Computed values

TaN (P-6m2), Re on Ta's site
functional: r²SCAN
remark: not checked against measurements
defect formation energy of dissolved Re, chemical potentials fixed by bulk Re and bulk Ta: 3.46 eV

AuAl2 (Fm-3m), Na on Au's site, rich limits set by the pure elements or spontaneous vacancies, ignoring other compounds
functional: RPBE on r2SCAN geometries
remark: not checked against measurements
Na impurity formation energy in the Au-rich limit, referenced to bulk Na: 4.25 eV
Na impurity formation energy in the Al-rich limit, referenced to bulk Na: 3.00 eV

zirconium disilicide (Cmcm), Os substitutional on Si, most stable of the symmetry-inequivalent sites, chemical-potential limits from the pure elements or the onset of spontaneous vacancies, other compounds neglected
functional: RPBE on r2SCAN geometries
remark: not checked against measurements
Os impurity formation energy in the Zr-rich limit, referenced to bulk Os: 0.39 eV
Os impurity formation energy in the Si-rich limit, referenced to bulk Os: 1.22 eV

titanium disilicide (Cmcm), La substitutional on Si, most stable of the symmetry-inequivalent sites
functional: optB86b-vdW on r2SCAN geometries
remark: not checked against measurements
defect formation energy of dissolved La, chemical potentials fixed by bulk La and bulk Si: 3.59 eV

zirconium nitride (Fm$\bar{3}$m), In substitutional on Zr, element-rich limits at μ$_i$ = μ$_i$(pure element) or where a vacancy formation energy reaches zero, other compounds neglected
functional: RPBE on r2SCAN geometries
remark: not checked against measurements
In impurity formation energy in the Zr-rich limit, referenced to bulk In: 4.70 eV
In impurity formation energy in the N-rich limit, referenced to bulk In: 2.73 eV

Ga atom inserted into amorphous Al$_3$O$_3$N, charge 0 e, most stable site in each amorphous cell, cell-averaged
functional: HSE06 on r2SCAN geometries
remark: not checked against measurements; a learned potential made the glass; charge or spin leaves the guest in some cells; an electronic state is unsure
formation energy with μ_Ga set to the energy of an isolated Ga atom: 0.44 eV

IrO2 (P42/mnm), In on O's site, rich limits set by the pure elements or spontaneous vacancies, ignoring other compounds
functional: optB86b-vdW on r2SCAN geometries
remark: not checked against measurements
In impurity formation energy in the Ir-rich limit, referenced to bulk In: 4.77 eV
In impurity formation energy in the O-rich limit, referenced to bulk In: 6.19 eV

ditantalum nitride (P$\bar{3}$1m), one C atom captured by the N monovacancy, ground-state N site, CN of C = 6 Ta, including the cost of creating the vacancy, C from diamond, removed N to its elemental standard state
functional: PBEsol on rescaled r2SCAN geometries
remark: not checked against measurements
solution energy without ZPE correction: 1.01 eV